First-principles data

Si0.75Ge0.25(001) slab with 2×1 reconstruction and H passivation of the remaining surface sites, band of the antisymmetric Si-H stretch of SiH3 bonded to Si (4 modes per cell) at the reacting site after the step Si2H6(g) → SiH3* + SiH3* (at the two atoms of one dimer (bare Si and bare Si)), computational cell 2.4 nm² in area / rev-vdW-DF2 (remark: the product may have lower forms) / ω_harm (intensity-weighted mean): 2139 cm-1